We ran PBE on MgSnO<sub>3</sub> (space group R3m) and found that its mean atomic volume is 13.9 A^3/atom.